DFT results

Crystal & Symmetry & Case & Method & Remark & Result \\
\hline
MoTaNb6 & Cmcm & - & PET-OMAD-S (machine-learned potential) & - & formation energy -0.02 eV/atom \\
Al5P4Sb & Cm & Ga substituting for Al (site 5 of 5), 1 in 25 & HSE06 & - & calculated widest gap near the Fermi level 1.262 eV; calculated gap between filled and empty levels 1.262 eV \\
Sc8SiAs3Te4 & R-3m & I-for-Te substitution (I(Te)) (site 1 of 2), 1 in 8 & r2SCAN+SOC & - & density of states within about 0.4 eV of the Fermi level 0.435 states/eV per atom \\
Hf3MnIr2 & P4/mmm & (110) surface, 6.9 Å film & r2SCAN & - & surface energy 1.78 J/m2 \\
CdSe & Fm-3m & Sn-for-Se substitution (Sn(Se)), 1 in 16 & HSE06 & doubtful: it includes the strain energy of another functional's geometry & substitution energy 3.51 eV \\
Pt12VNbTi2 & I4/mmm & - & mBEEF & doubtful: the cell isn't fully relaxed & formation energy -0.82 eV/atom \\
W3NbSe6Te2 & Pm & Ta-for-W substitution (Ta(W)) (site 1 of 3), 1 in 6 & r2SCAN+rVV10+SOC & - & density of states within about 0.4 eV of the Fermi level 0.399 states/eV per atom \\
AlCoTi & I4mm & (100) surface plane, 8.5 Å film & r2SCAN & - & mean distance to the nearest neighbour 2.386 Å; distance between the film's outermost nuclei 7.012 Å; shortest distance between two atoms 2.256 Å \\